Calculated properties

- tetragonal Sc₂GeO₂ in I4/mmm: TPSS DOS within ~0.4 eV of E_F 0.251 states/eV per atom